Calculated properties

According to DFT-HSE06, calcite-type GaBO₃ [R3̄c] (temperature: 300) has a maximum directional lattice thermal conductivity κ_lat at T = 300 K (BTE with HSE06 force constants) of 15.85 W/mK, a directionally averaged lattice thermal conductivity κ_L of the isotopically pure crystal at 300 K from the HSE06 phonon BTE of 15.93 W/mK, a HSE06-BTE ratio of four-phonon to total scattering for heat-conducting modes at T = 300 K of 3.1 %, a Λ_50 at 300 K (phonon BTE, HSE06) of 34.4 nm, a κ_L along a at 300 K (HSE06, BTE) of 15.52 W/mK and a BTE-calculated LTC along the b axis at 300 K using HSE06 of 15.52 W/mK.
According to DFT-HSE06, tetragonal ZrO₂ (temperature: 300, grain: 20) has a maximum directional lattice thermal conductivity κ_lat at T = 300 K (BTE with HSE06 force constants) of 5.16 W/mK, a directionally averaged lattice thermal conductivity κ_L of the isotopically pure crystal at 300 K from the HSE06 phonon BTE of 4.73 W/mK, a HSE06-BTE ratio of four-phonon to total scattering for heat-conducting modes at T = 300 K of 13.0 %, a Λ_50 at 300 K (phonon BTE, HSE06) of 2.2 nm, a κ_L along a at 300 K (HSE06, BTE) of 5.16 W/mK and a BTE-calculated LTC along the b axis at 300 K using HSE06 of 5.16 W/mK. In experiments on ZrO2 (P42/nmc), the thermal conductivity is 2.3 W/(m K) (TZP ceramic).